| Crystal | Symmetry | Theory | Remark | Magnetic moment [μB per atom] |
|---|---|---|---|---|
| rhombohedral InF<sub>3</sub> | R-3c, no. 167 | rev-vdW-DF2 | - | 0.0 |
| MgHg4S5 | I-4 | r2SCAN+rVV10 | - | 0.0 |
| rhombohedral CePbBa₂O₆ | R3̄ | r2SCAN+rVV10 | - | 0.0 |
| Tm2Ta2C3 | C2/m | r²SCAN | 4f moments left out | 0.0 |
| NdBi3O6 | R3 | r2SCANh | 4f moments left out | 0.0 |
| orthorhombic V<sub>2</sub>BC | Cmcm, no. 63 | GGA-PBEsol | - | 0.0 |
| monoclinic Zn<sub>3</sub>In<sub>2</sub>Te<sub>6</sub> | Cm, no. 8 | r²SCAN | - | 0.0 |
| RbW2O6 | R3m | HSE | - | 0.1 |